First-principles data

| formula | symmetry | system | functional | remark | ρ [g/cm3] | ΔV/V_0 vs. the defect-free crystal with equal site count (uncertainty ≥ 0.5 percentage points) [%] |
|---|---|---|---|---|---|---|
| CoSi2 (cobalt disilicide) | Fm-3m | argon atoms randomly occupying cobalt lattice sites, 2.9 defects per 100 lattice sites, i.e. 9% of the Co sublattice | DFT-PBEsol | many defects may have changed form on relaxing | 4.78 | 5.0 |